First-principles data

We ran r2SCAN+rVV10 on one Ne atom in a-ZrSiO$_4$ (at one cell's bottleneck, in a ring of 5 Zr and 5 O atoms, centred 1.6 Å from the nearest atom of the undisturbed glass, closest contact Ne to O 2.31 Å, at the transition state) (remark: a learned potential made the glass; bonds of the glass change) and found that its Bader charge on Ne is -0.04 e, its Δr$_{max}$ of the host atoms is 0.96 Å, its host strain energy is 0.35 eV and its residual deformation energy of the host after guest removal is 0.03 eV.